Computed values

We ran r²SCAN on Fe4 La2 O11 Sr2 (space group #38) and found that its lead of parallel spins over the best other order is -364.6 meV per magnetic atom.
When CoF3 (space group I4/mcm) is calculated with r²SCAN+U, the lead of parallel spins over the best other order is -212 meV per magnetic atom.
We ran r²SCAN on Co2 Fe1 Mn4 (space group #129) and found that its lead of parallel spins over the best other order is -143.3 meV per magnetic atom.
When Cs3Co2Fe3O10 (space group C2) is calculated with r²SCAN+U, the lead of parallel spins over the best other order is -554 meV per magnetic atom.
We ran r²SCAN+rVV10 on FeO(OH)·2H2O (space group #4) and found that its lead of parallel spins over the best other order is -273 meV per magnetic atom.
When Nb3Mn8Zn2Al3 (space group I4/mmm) is calculated with r²SCAN, the lead of parallel spins over the best other order is 105 meV per magnetic atom.
We ran r²SCAN+U on Mn1 O6 Pa2 (space group #71) and found that its lead of parallel spins over the best other order is -3 meV per magnetic atom.
When Mn2OSe (space group P-4m2) is calculated with r²SCAN, the lead of parallel spins over the best other order is -315 meV per magnetic atom.